Computed values

- C in place of O at the 180° domain wall on (010) in polar orthorhombic (Pca21) Hf0.5Zr0.5O2, with the tetragonal pattern reversed and the polar layers in register, which is locally Pbca, cations ordered in planes that alternate along c, charge -2, defect at (0.25, 0.75, 0.25) of the non-polar parent's cell, 3-fold O site, one defect per 53 Å² of wall: HSE06 on r²SCAN+rVV10 geometries (remark: not checked against measurements; uncorrected for its images' field, which can attract the wall) domain-wall binding energy of the defect (positive = bound) 0.005 eV, magnitude of the defect energy difference between the two domains 0.001 eV
- α-cristobalite SiO2(101) with 4.9 single silanols per nm², reaction O-SiHMe2* + H → O-SiHMe(CH2)* + H2 (hydrogen abstraction by a radical; following O-H* + SiH2Me2 → O-SiHMe2* + H2; the grafted Si is bonded to one O of the surface), 1.63 nm² cell: r²SCAN+rVV10 (remark: not checked against measurements; no other adsorption site was searched) energy of adsorption of the unreacted species (exothermic taken as negative) -0.08 eV
- gas-phase dissociative electron attachment e⁻ + 1-C6H12 → CH3CH2CHCH2CHCH2 + H⁻, parent molecule: 1-hexene: B2GP-PLYP-D3(BJ)//ωB97X-D3(BJ) (remark: not checked against measurements) thermodynamic energy threshold E$_{thr}$ at 0 K 3.62 eV
- transfer of one chlorine atom from adsorbed Al(acac)Cl$_{2}$ to the Al/Ir-terminated IrAl(110) surface to form adsorbed Al(acac)Cl, acac: acetylacetonate: RPBE//rev-vdW-DF2 (remark: the reactant is unbound in this method, so this means little) intrinsic activation energy of the surface step, from the adsorbed reactant 0.37 eV
- the aqueous conversion of [Ce(C2H5O7P2)(OH)(H2O)5]⁻ (square antiprismatic, doublet, ligand bound by 2 phosphoryl O, protonated at alcohol O and phosphoryl O) to [Ce(C2H5O7P2)(OH)(H2O)4]⁻ (capped octahedral, doublet, ligand bound by 2 phosphoryl O, protonated at alcohol O and phosphoryl O), balanced by liquid water; ligand, in any protonation state: 1-hydroxyethane-1,1-diphosphonate: LC-ωPBE-D3(BJ)/SMD//B3LYP-D4 with no outer waters (remark: not checked against measurements) change in standard Gibbs free energy at 25 °C 0.2 kJ/mol
- Zr$_{4}$Al$_{3}$ in P6/mmm, No. 191, Zr_Al–V_Al defect complex: DFT-r2SCAN (remark: this method missed its lab check on diffusion in compounds; a lower path may exist; uses lower magnetic states in which it wasn't relaxed) E$_{m}$ along c 5.99 eV, E$_{a}$ of diffusion along [001], formation energy included, stoichiometric material at 300 °C 8.76 eV
- Ir in Fm-3m, In on Ir's site at the intrinsic stacking fault on (111): DFT-r2SCAN (remark: this method missed its lab check) Δγ per 1% of sites (dilute random solution estimate) -20.2 mJ/m²
- (Gd,Ge):ZrO$_{2}$, tetragonal P42/nmc, 12.5% Gd plus 6.25% Ge cation-site substitution with compensating vacancies on 3.12% of O sites, fully relaxed, single Zr$_{26}$Gd$_{4}$Ge$_{2}$O$_{62}$ SQS: r²SCAN+rVV10 effective coordination number around O 3.1, mean bond length around O 2.119 Å
- [RuO$_{3}$(OH)(H$_{2}$O)]⁻ dissolved in water, trigonal bipyramidal, triplet: ωB97M-V/SMD//B3LYP-D4 with 12 explicit outer waters average net IAO charge on all outer waters combined -0.23 e
- amorphous Si3N4 with 4.3 NH2 and 4.3 NH per nm², reaction [CHO2]* + Ru(tmm)(CO)3 → [CHO2]Ru(tmm)(CO)2* + CO (Ru(tmm)(CO)3 = tricarbonyl(trimethylenemethane)ruthenium) at a full inhibitor layer of HCOOH (bound by HCOOH + NH2* → CHO2* + NH3; 4.3 per nm²), 1.16 nm² cell: rev-vdW-DF2//r²SCAN+rVV10 (remark: not checked against measurements; an unconfirmed saddle; its edge-sharing tetrahedra may be unusually reactive; one patch of a glass that a learned potential made; the slab has a lower form) apparent barrier (transition state vs. separated reactants) 1.30 eV, ΔE‡ (from the adsorbed state) 1.84 eV
- amorphous Ga$_{2}$O$_{3}$ (a-Ga$_{2}$O$_{3}$), O atom (bonded to 3 Ga; 3.71 Å from the defect) at interstitial H (charge +1; as a hydroxyl; nearest metals Ga at 2.4 Å, Ga at 2.5 Å, Ga at 2.6 Å, Ga at 2.6 Å and Ga at 2.7 Å): DFT-r2SCAN (remark: such values missed their lab check; a learned potential made the glass) ¹⁷O NMR quadrupolar coupling parameter C_Q 5.71 MHz, electric-field-gradient (EFG) asymmetry η 0.57
- pair of neutral Be and Sr atoms in vacuum, lowest-energy electronic solution found, vs. two non-interacting atoms: scalar-relativistic MP2 (remark: not checked against measurements; less sure, as one determinant describes the pair poorly) interaction energy at a separation of 2 Å 3.388 eV, interaction energy at a separation of 2.6 Å 1.033 eV, interaction energy at a separation of 2.8 Å 0.678 eV, interaction energy at a separation of 3 Å 0.465 eV
- freestanding HfO$_{2}$ membrane with (100) faces and 6 cation layers, derived from the monoclinic P21/c polymorph, without adsorbed species: r²SCAN+rVV10 (remark: not checked against measurements) surface energy per unit area (mean of both faces) 2.20 J/m², E$_{rel}$ (reference: bulk monoclinic P21/c) 623.1 meV per cation, magnitude of the vacuum potential step across the slab 0.00 eV
- gas-phase dissociative ionization e⁻ + C3F8 → i-C3F7 + F⁺ + 2 e⁻, parent molecule: octafluoropropane: ωB97M-V//ωB97X-D3(BJ) thermodynamic energy threshold E$_{thr}$ at 0 K 22.43 eV
- e + WOF → O + WF+ + 2e (dissociative ionization, gas phase): r²SCAN-D4//ωB97X-D3(BJ) (remark: not checked against measurements) thermodynamic energy threshold E$_{thr}$ at 0 K 15.92 eV
- a shorted capacitor of tetragonal (P4mm) PbTiO3 (001) between Rh-ended RhAl(001) electrodes, 16 cation planes thick, ending in TiO2 below and PbO above, CsCl-type RhAl strained to fit the film, abrupt single-domain model, polarized toward the top interface: RPBE on r²SCAN+rVV10 geometries (remark: the same calculation in HSE06 missed its lab check; the electrode is strained by up to 7.8%) conduction-band offset from the electrode Fermi level (P away from the interface) 0.85 eV, n-type SBH (polarization into the interface) 0.55 eV, p-type SBH (polarization away from the interface) 0.92 eV, E$_{F}$ − E$_{V}$ at the interface that the polarisation points towards 1.21 eV
- (Zn, Ta)-codoped w-GaN with Zn on 16.7% and Ta on 8.33% of cation sites, zero stress, single Ga$_{36}$Zn$_{8}$Ta$_{4}$N$_{48}$ SQS, lowest-energy unconstrained switching path found, 48 f.u. reversed: HSE06 on r²SCAN+rVV10 geometries (remark: not checked against measurements) ferroelectric switching barrier 100.9 meV per formula unit
- W(C$_{2}$H$_{5}$)Cl$_{4}$ adsorbate on W(110): rev-vdW-DF2 (remark: this method missed its lab check; some starts fell apart, so it may be short-lived) ΔE$_{form}$ (ref. W(s), CH$_{4}$(g), HCl(g), H$_{2}$(g)) -4.24 eV
- gas-phase dissociative electron attachment e⁻ + SiMeF2 → SiF2 + CH3⁻: B2GP-PLYP-D3(BJ)//ωB97X-D3(BJ) (remark: not checked against measurements) thermodynamic energy threshold E$_{thr}$ at 0 K 1.84 eV
- (Al, W) co-doped monoclinic Hf$_{0.5}$Zr$_{0.5}$O$_{2}$ (P21/c) with 6.25% Al and 3.12% W on the cation sites, fully relaxed, single Zr$_{15}$Hf$_{14}$Al$_{2}$WO$_{64}$ SQS: DFT-PBEsol mean static relative permittivity at constant strain 19.9, minimum principal static dielectric constant (clamped, constant strain) 16.4, second-largest principal static permittivity at constant strain 20.6, largest principal static relative permittivity ε^S 22.6
- wurtzite AlN in P63mc, C on N's site, charge +2, spin 1/2, about Cs symmetry, nucleus: C with 1 N at 1.59 Å and 4 Al at 1.95 to 2.30 Å, part of the defect and with the most spin: DFT-HSE06 (remark: this charge is never the stable one; the ground state is unsure) carbon-13 contact hyperfine coupling 46.6 MHz, ¹³C anisotropic hyperfine parameter b (A∥ = a + 2b) 55.9 MHz, spin density integrated over the atom's Voronoi cell 0.607 electrons, s-projected spin magnetization within the atom's PAW sphere 0.017 electrons, spin-up minus spin-down p occupation in the atom's PAW sphere 0.303 electrons
- cyclic fragment cyclo[CH$_{2}$CH$_{2}$CH$_{2}$CH$_{2}$CH$_{2}$CH$_{2}$] adsorbed on Si-terminated MoSi$_{2}$(112) in its tetragonal form: detailed balance with unit sticking on r²SCAN+rVV10//rev-vdW-DF2 (remark: the same calculation in rev-vdW-DF2 missed its lab check on binding energies) common logarithm of the desorption rate coefficient k$_{des}$ in s⁻¹ at 200 °C 10.9, common logarithm of the desorption rate coefficient k$_{des}$ in s⁻¹ at 300 °C 11.6, common logarithm of the desorption rate coefficient k$_{des}$ in s⁻¹ at 400 °C 12.1
- reaction Ti(N(CH3)2)4(g) + 2 SiHCl3(g) → TiSi2(s) + 4 CH3NCH2(g) + 6 HCl(g): ωB97M(2) with measured sublimation enthalpies and rev-vdW-DF2's formation energy of the solid (remark: the same calculation in ωB97M-V missed its lab check) enthalpy of reaction at 298 K 8.49 eV
- zb-Al$_{0.67}$Sc$_{0.33}$N:Ti with Ti on 12.5% of cation sites and compensating cation vacancies on 4.17%, fully relaxed, single Al$_{24}$Sc$_{16}$Ti$_{6}$N$_{48}$ SQS: HSE06 on r²SCAN+rVV10 geometries (remark: this method missed its lab check) calculated bandgap (counting any defect levels) 2.34 eV